Calculated properties

PET-OMat-S+D3(BJ) (machine-learned potential) run on SiBiTe3 (space group R-3) finished: lowest Γ-point phonon frequency excluding acoustic modes (imaginary reported as negative) = 29.98 1/cm